DFT results

[HISS] regular near-interfacial C-C bond in SiO2-on-4H-SiC model 4 (polar basal planes), 1.1 Å into the 4H-SiC from interface 1, the Si face, (0001), of 4H-SiC against SiO2, total charge 0, reaction: C-C + H2S → C-SH + H-C (remark: one path at one site in one model; an end point may not be fully relaxed; the path dips below its end; not checked against measurements): energy of the final state relative to the neutral site alone and H2S in the gas = 2.87 eV